DFT results

Compound, Symmetry, System, Theory, Remark, Result
MoMg3N4, "Pmn2_1, no. 31", (010)-plane biaxial strain: +0.75%, hybrid DFT (HSE06), -, maximum first-shell bond length around molybdenum 1.861 Å; (010) out-of-plane strain -0.651 %
Ni7Pt3Fe2, "C2/m, no. 12", -, hybrid DFT (HSE06), -, calculated energy band gap 0.00 eV
Ni4Co2FeMn, "Pmm2, no. 25", -, DFT (PBEsol), -, lattice parameter a 3.494 Å; b 3.500 Å; c-axis length 6.980 Å; density 9.016 g/cc; mean NN distance 2.451 Å
NiCoGeSi3, "R3m, no. 160", -, rVV10, doubtful: it includes the strain energy of another functional's geometry, E_f -0.21 eV/atom